Simulation summary

We ran r²SCAN+rVV10 on Li2CaBr4 (C2/m) and found that its Li RMS displacement per axis at 298 K is 0.197 angstrom, its Ca RMS displacement per axis at 298 K is 0.151 angstrom and its Br RMS displacement per axis at 298 K is 0.169 angstrom.
When AsCV2 MAX phase is calculated with r2SCAN, the V RMS displacement per axis at 298 K is 0.058 angstrom, the C RMS displacement per axis at 298 K is 0.063 angstrom and the As RMS displacement per axis at 298 K is 0.058 angstrom.